When Li₃CoFeS₄ [Cm] is calculated with DFT (r2SCAN), the modulus of rigidity (G) is 18 GPa and the Young's modulus is 47 GPa.

We ran DFT (r2SCAN) on Sc₅C₃As [Pnnm] (ISPIN = 1) and found that its crystallographic density D_x is 4.01 g/cm^3, its cohesive energy of the solid is 5.91 eV atom⁻¹ and its density of states at the Fermi energy is 0.558 per eV per atom.

We ran hybrid DFT (HSE06) on LiRuO3 [R3c] and found that its calculated lowest direct bandgap is 1.82 eV.

When antimony telluride (Sb₂Te₃) [R-3m] is calculated with vdW-DF3-opt2, the formation energy is -0.11 eV atom⁻¹. In the lab, Sb2Te3 (rhombohedral, R-3m) shows a formation enthalpy of -56.5 kJ/mol (298 K).

We ran DFT (r2SCAN) on MnRu4 [R-3m] and found that its cell volume per atom is 13.5 Å^3/atom.

When LiNbO3-type lithium osmate is calculated with DFT (r2SCAN), the cell volume per atom is 9.8 Å^3/atom.

We ran DFT (r2SCAN) on the (11-20) surface of LiAsF6 [R-3] and found that its surface formation energy is 0.24 J m-2.

When InMo₂O₆ [C2/m] is calculated with DFT (r2SCAN), the cell volume per atom is 11.7 Å^3/atom.

We ran r²SCAN+U on MnSi2O5 [C2/c] and found that its formation energy is -2.79 eV atom⁻¹.

We ran DFT (r2SCAN) on Y₉C [P6₃/mmc] and found that its formation energy is -0.07 eV atom⁻¹.

When the (20-21) facet of TiMnGe [P-62m] is calculated with DFT (r2SCAN), the surface formation energy is 1.79 J m-2.

We ran r²SCAN+U on HfTi₂O₅ [C2/c] and found that its cell volume per atom is 11.8 Å^3/atom.

When Sr₄As₂Te [I-42d] is calculated with r²SCAN+rVV10, the formation energy is -1.58 eV atom⁻¹.

When LiCo₆P₄ [P-6m2] is calculated with DFT (r2SCAN), the calculated electronic band gap is 0.00 eV.

We ran r²SCAN+rVV10 on CoGa2VTe6 [P63/mmc] (remark: the magnetic order is undecided) and found that its net spin moment is 0.00 Bohr magnetons per atom.

When NiBeSi [P-62m] is calculated with DFT (r2SCAN), the cell volume per atom is 10.3 Å^3/atom.